MgGa12 [Im-3], (001) surface, 7.7 Å film | DFT (PBEsol) | specific surface energy 0.6 J/m²
WPd<sub>6</sub>Zn [#123], Fe substituting for Pd (Fe<sub>Pd</sub>) (next to 8 Pd, 2 W and 2 Zn), 1 in 24 | DFT (PBEsol) | electronic density of states near the Fermi level (within about 0.4 eV) 0.486 states/eV per atom | spin polarisation in the vicinity of the Fermi level -16.92 % | total spin moment m<sub>s</sub> of the cell 0.753 μB | maximum spin magnetic moment on a single atom 1.780 μB
SrCu<sub>4</sub>Sn<sub>2</sub> [#140] | r2SCAN meta-GGA | electronic density of states near the Fermi level (within about 0.4 eV) 0.276 states/eV per atom
NaBGeO4 [I-4], (100) surface, 12.1 Å film | r2SCAN meta-GGA | specific surface energy 1.5 J/m²